Task: estimate the r2SCAN result for Y4Ga2Si5 [P2/m, #10].
Answer: ε1 at 633 nm 1.7 and optical dielectric constant (imaginary part, 633 nm) 27

Task: estimate the r2SCAN result for Sr3Cu4Ge4 [Immm, #71].
Answer: ε1 at 633 nm -1.6 and optical dielectric constant (imaginary part, 633 nm) 8.9